With PBEsol, we obtain for the jump of one solute Nb atom into a neighboring Ru vacancy in Ru (P63/mmc) (2.64 Å jump with fractional vector 0.33, 0.67, 0.5) (remark: not checked against measurements) an energy barrier of 1.03 eV.